At the evGW@r2SCAN level, cubic CuBC$_4$N$_4$ [P-43m] shows a calculated E$_{gap}$ of 6.3 eV.
According to DFT (LDA), AgAl [Cmcm] has a calculated E$_{gap}$ of 0.0 eV.